formula, space group, case, functional, atomic volume [Å³ per atom]
monoclinic CdSe3TeZn3, "Cm, No. 8", uniaxial strain ∥ [010]: -3.6%, PBEsol, 24.8
rhombohedral intermetallic Co2Pd2Mn, "R3m, No. 160", +2.4% isotropic strain within the (0001) plane, PBEsol, 13.2
orthorhombic TaNbP2 (tantalum niobium phosphide), "Imm2, No. 44", -, PET-OMAD-S (machine-learned potential), 15.5
YScAuGa, P-43m, -0.8% biaxial strain in the (001) plane, PET-OMAD-S (machine-learned potential), 20.3